When the intermediate in the aqueous cleavage of the Ga-N bond of Ga(OH)2(H2O)-NHGa(OH)2(H2O) (a cluster model of GaN) by H2O2 (keeping its O-O bond) (3 further explicit waters, etchant at 1 mol/L, a path on which the metal first binds the new group; at this point: with the bond whole and a new group other than water on the metal) is calculated with B3LYP-D4/C-PCM, the Ga–N distance to the leaving group is 1.972 angstrom.